Simulation summary

| formula | system | theory | remark | ¹⁷O NMR quadrupolar coupling parameter C_Q [MHz] |
|---|---|---|---|---|
| amorphous InGaZnO₄ (a-InGaZnO₄) | O atom (bonded to 1 In, 1 Ga and 1 Zn; 2.52 Å from the defect) at interstitial H (charge +1; as a hydroxyl; nearest metals Ga at 2.3 Å, Zn at 2.5 Å, Zn at 2.5 Å, In at 2.6 Å and Zn at 2.7 Å) | LAK on r2SCAN geometries | such values missed their lab check; a learned potential made the glass | 4.91 |